La₂MgNbO₆ (P2₁/c) | r²SCAN shifted to the HSE06 gap | refractive index (589 nm, 7° from c): 1.56 | refractive index along the b axis at 589 nm: 1.88 | refractive index nearly perpendicular to (100) at a wavelength of 589 nm: 1.76
Rb₃CrCl₆ (R3̄c) | r²SCAN+U+rVV10 shifted to the HSE06 gap | refractive index at 589 nm (E ⊥ c): 1.69 | refractive index n_c at 589 nm: 1.68